First-principles data

LAK ΔSCF on r2SCAN geometries run on amorphous Ga-Zn-O with Ga:Zn = 2:1, O atom (neighbours Ga at 1.86 Å (which has 4 O), Ga at 1.90 Å (3 O), Ga at 1.92 Å (4 O); 2.38 Å from the defect) at an O vacancy holding one H (charge +1; as H on metal; the missing O was bonded to 2 Ga and 2 Zn; nearest metals Ga at 1.7 Å, Ga at 2.2 Å, Zn at 2.5 Å, Zn at 2.5 Å and Zn at 2.9 Å) (remark: not checked against measurements; a learned potential made the glass; without the cell's charged background, about 0.2 eV higher per unit of positive charge) finished: O 1s core-level shift (CLS) from the mean O binding energy in the pristine film = 0.38 eV
r2SCAN molecular dynamics run on bare a-HfO2 modified by 2:1 F-for-O replacement (0.8/nm²), recoil ejection of HfF from the surface, outward-normal kick to the whole HfF group incl. shared ligands, 5 Hf-O and 1 F-Hf bonds to the surface, Hf 1.08 Å below the highest atom, 1.19 nm² cell, 0 K, one trajectory, 20.49 eV recoil (remark: a learned potential made the glass) finished: polar ejection angle θ of HfFO2 at the moment of escape = 36 deg, translational kinetic energy of HfFO2 parallel to the surface at the moment of escape = 0.87 eV, internal kinetic energy of HfFO2 at the moment of escape = 0.71 eV, slab kinetic energy at the moment of HfFO2 escape = 2.06 eV, maximum atomic displacement in the slab as the HfFO2 clears the surface = 0.76 Å
r2SCAN-D4//ωB97X-D3(BJ) run on gas-phase ligand exchange Rh(Me-amd)(CO)2 + Zn(C2H5)2 → Rh(C2H5)(CO)2 + Zn(Me-amd)(C2H5), Me-amd: N,N'-dimethylacetamidinate (remark: not checked against measurements; the saddle lies below the separated products) finished: ΔH‡ (298 K, singlet path, vs. separated reactants) = -12.0 kJ/mol
BEEF-vdW on rescaled rev-vdW-DF2 geometries run on near-surface F out-diffusion in Pd(111), subsurface (up to 2.15 Å deep) → surface, most stable site of each, for the weakest-bound F at 10.1 atoms/nm² (6/cell), others still adsorbed (remark: not checked against measurements; a host atom moved far off its site; metastable, as a structure with a displaced host atom lies lower; the saddle leads to a state with a displaced host atom; not the effective barrier, as the route passes a lower minimum that would trap the atom) finished: energy of the saddle point relative to the starting site, without zero-point energy = 0.02 eV
r2SCAN+rVV10//rev-vdW-DF2 run on Rh(EtCp)(chd) adsorbed on Rh(211) precovered with 7.3 CO per nm², 1.78 nm² cell, chd: 1,3-cyclohexadiene (remark: the same calculation in rev-vdW-DF2 missed its lab check on clean surfaces; the slab's lower magnetic state isn't used) finished: adsorption energy ΔE_ads (exothermic negative) = -3.23 eV
PBEsol ΔSCF on r2SCAN+rVV10 geometries run on Ge(100)(2×1) with 0.5 ML OH and 0.5 ML H paired on each dimer, with OH confined to one side of the row, C atom (in C9H21O3Ti; bonded to 3 H and C; one of 6 alike) of the adsorbed product of the step O-H* + Ti(OiPr)4 → O-Ti(OiPr)3* + iPrOH, surface concentration Γ = 0.78 nm⁻² (remark: not checked against measurements; the product may have lower forms) finished: core-level C 1s binding-energy shift (relative to C bonded to 3 H and C in gaseous Ti(OiPr)4) = -0.70 eV
HSE06 run on HfZrO4 (Pc), S(O), polar orthorhombic phase, Hf and Zr in alternate (001) planes, charge +3, spin 1/2, on the O site with 2 Hf and 1 Zr at a mean 2.11 Å, about C1 symmetry, nucleus: Hf with 7 O at 2.06 to 2.35 Å and 1 S at 2.97 Å, 2.97 Å from the atom with the most spin (remark: this charge is never the stable one) finished: atomic spin population (Voronoi partitioning) = 0.001 electrons
B3LYP-D4/C-PCM run on fourth intermediate in the aqueous cleavage of the Si-N bond of Si(OSiH3)(NH2)2-NHSiH3 (a cluster model of silicon oxynitride) by H3PO4 with H3O⁺, 3 further explicit waters, etchant at 1 mol/L, its parts already together, associative path; at this point: adduct finished: Si–N_LG distance (LG: leaving group) = 1.758 Å
HSE06 run on wurtzite AlN (P63mc), Zr(Al)–H(i) center, charge +1, spin 1/2, about Cs symmetry, nucleus: Al with 4 N at 1.88 to 1.90 Å, 4.06 Å from the atom with the most spin (remark: this charge is never the stable one) finished: ²⁷Al C_Q = 3.04 MHz, η_Q = 0.07, atomic spin population (Voronoi partitioning) = 0.009 electrons, s-orbital spin population in the atom's PAW sphere = 0.002 electrons, net p-electron spin within the atom's projector augmented-wave sphere = 0.005 electrons, d contribution to the site's PAW-sphere spin magnetisation = 0.002 electrons
PBEsol ΔSCF on HSE06 geometries run on SiO2 on Si0.5Ge0.5(001) strained to Si, O atom (bonded to 2 Si at 1.65 Å with an angle of 127°; 2.5 Å from the defect's centre; 1.4 Å into the Si0.5Ge0.5 from the interface) at interstitial H (charge 0; spin moment 1 μB; 0.6 Å into the amorphous SiO2 from the interface) in a stack (remark: atoms' shifts narrowly missed their lab check; one small model of the interface; the alloy is an ordered stand-in; the mean of any spin-split line; includes a wider rearrangement of the stack) finished: XPS binding-energy shift of O 1s from the same atom's defect-free value = 0.27 eV
TASK on r2SCAN geometries run on BAs (F-43m) with Ge on 6.25% of the As sites (2.3×10²¹ cm⁻³), periodic array of neutral dopants, at the undoped r2SCAN lattice, no spin-orbit coupling (remark: not checked against measurements) finished: penetration of the Fermi level into the valence band of the impurity-free host with as many holes in a uniform negative background = 0.667 eV
r2SCAN+rVV10 on rescaled r2SCAN geometries run on Zr (P63/mmc), C trapped at a vacancy, C next to 6 Zr, including the vacancy's formation, C taken from diamond (remark: not checked against measurements; a site further from the vacancy may bind it more) finished: heat of solution without zero-point correction = 0.50 eV